{"formula": "Sb2SeTe2", "sg": "P-1", "case": "ultrathin sheet, 2-layer", "xc": "HSE06+D3", "IP [eV]": 5.12}
{"formula": "AgInSe2", "sg": "R3m", "case": "(11-20) surface, 4.3 Å film", "xc": "GGA-PBEsol", "IP [eV]": 5.78}
{"formula": "AgHS", "sg": "Ama2", "case": "(110) surface, 10.8 Å film", "xc": "r²SCAN", "IP [eV]": 5.52}
{"formula": "ordered In0.2Ga0.8As0.8Sb0.2", "sg": "Imm2", "case": "(010) face, 8.3 Å thick film", "xc": "r²SCAN", "IP [eV]": 4.85}
{"formula": "ordered Cd0.4Zn0.6S0.6Se0.4", "sg": "Imm2", "case": "(100) face, 6.0 Å thick film", "xc": "r²SCAN", "IP [eV]": 5.87}
{"formula": "LiSnBr3", "sg": "P2_1/m", "case": "(010) face, 4.3 Å thick film", "xc": "optB88-vdW", "IP [eV]": 6.51}
{"formula": "GeSb2Te4", "sg": "R3m", "case": "ultrathin sheet, 2-layer", "xc": "r2SCAN+rVV10", "remark": "doubtful", "IP [eV]": 5.22}
{"formula": "K2HOBr", "sg": "P2_1/m", "case": "(100) face, 12.6 Å thick film", "xc": "GGA-PBEsol", "IP [eV]": 4.47}